First-principles data

m-ZrO₂, Ga_Zr–La_Zr, defect charge -1, electron spin 1/2, point symmetry ~C1
functional: DD-PBE0 on HSE06 geometries
remark: this charge is never the stable one
total net spin on gallium atoms: 0.00 electrons
total net spin on lanthanum atoms: 0.01 electrons
total net spin on oxygen atoms: 1.02 electrons
total net spin on zirconium atoms: -0.03 electrons

HfZrO4 [Pc], Ga on Hf's site next to N on O's site, polar orthorhombic phase, Hf and Zr in alternate (001) planes, charge +1, spin 1/2, on the O site with 2 Hf and 1 Zr at a mean 2.11 Å, about C1 symmetry
functional: PBEsol on HSE06 geometries
total net spin on gallium atoms: 0.00 electrons
total net spin on hafnium atoms: 0.01 electrons
total net spin on nitrogen atoms: 0.73 electrons
total net spin on oxygen atoms: 0.26 electrons
total net spin on zirconium atoms: 0.01 electrons

β-Ga2O3 [C2/m], Li on Ga's site next to Ti on Ga's site, charge 0, spin 1/2, on the Ga site with 4 O at a mean 1.84 Å and the Ga site with 6 O at a mean 2.00 Å, about C1 symmetry
functional: r²SCAN on HSE06 geometries
total net spin on gallium atoms: -0.02 electrons
total net spin on lithium atoms: 0.00 electrons
total net spin on oxygen atoms: 1.03 electrons
total net spin on titanium atoms: 0.00 electrons

B1 MgO, Ga_Mg–Sc_Mg, charge state +1, total spin 1/2, approximate point group C2v
functional: PBEsol on HSE06 geometries
remark: this charge is never the stable one
total net spin on gallium atoms: 0.34 electrons
total net spin on magnesium atoms: 0.13 electrons
total net spin on oxygen atoms: 0.53 electrons
total net spin on scandium atoms: 0.00 electrons